Compound  Space group  System  Method  Near-Fermi-level density of states (DOS, window half-width ≈ 0.2 eV) [states/eV per atom]
RhPt  P4/mmm  -1.6% biaxial strain in the (110) plane  PW91  1.672
hexagonal Zn₆GaSb  P6̄m2  -  r2SCAN+SOC  0.349